According to DFT (r2SCAN), the recoil ejection of Al from the surface of (10-10) surface of AlN with one OH bonded to each surface Al and one H bonded to each surface N (kick along the outward normal to the Al atom, which has 4 Al-N bonds to the surface and lies 3.09 Å below the highest atom, 0.93 nm² cell at 0 K) has a mean d_Al-N to the surface prior to the kick of 1.88 Å, a pre-recoil Bader charge QB of the Al that receives the kick of 2.40 e and a mean Bader charge on the bonded N neighbors before the kick of -2.23 e.